With r2SCAN meta-GGA, we obtain for (111) cleavage through a layer of substitutional Ta on Co sites in cubic cobalt disilicide (CoSi₂) (Fm3̄m, no. 225) (CaF2-type structure, Ta areal density 2.05 nm⁻² or 1 per 4 in-plane primitive cells, neutral supercell, cut between layers spaced 1.53 Å, Si outermost on both faces) a tensile stress across the cleavage plane when rigidly opened by 0.25 Å of 25.6 GPa, a tensile stress across the cleavage plane when rigidly opened by 0.45 Å of 29.5 GPa, a tensile stress across the cleavage plane when rigidly opened by 0.65 Å of 26.8 GPa, a tensile stress across the cleavage plane when rigidly opened by 0.9 Å of 20.4 GPa, a tensile stress across the cleavage plane when rigidly opened by 1.4 Å of 8.45 GPa and a tensile stress across the cleavage plane when rigidly opened by 2.2 Å of 2.29 GPa.